First-principles data

| Compound | Space group | Case | Functional | Result |
|---|---|---|---|---|
| orthorhombic PbSnMgTe3 | Imm2 | - | MACE-MPA-0 (machine-learned potential) | volume 32 Å³ per atom |
| SrTa2Sb2O11 | Cm | - | ωB97X | theoretical smallest direct gap 8.902 eV |
| trigonal Sr3Mg2Ag2Bi4 | P-3m1 | -1.2% (0001) biaxial strain | PET-OMat-S (machine-learned potential) | volume 32 Å³ per atom |
| GeSi7C2 | Imm2 | +1.5% shear strain between [010] and [001] | GFN1-xTB (tight binding) | density of states within about 0.2 eV of the Fermi level 0.064 states/eV per atom |
| orthorhombic YZrNO2 | I212121 | under 8 GPa | SevenNet-0 (machine-learned potential) | volume 13 Å³ per atom |
| rhombohedral MnH12TeO9 | R3 | under 3 GPa | TPSS | electron effective mass 1.99 electron masses |
| orthorhombic Ba4NiAgO8 | Cmmm | -1% strain applied along the [100] axis | PET-OMat-S (machine-learned potential) | energy relative to the unstrained cell 0.563 meV/atom; uniaxial stress, positive in tension -1.166 GPa |
| orthorhombic Co3Ni3GeSi5 | Pmm2 | - | DFT-PBEsol | formation energy -0.5 eV per atom |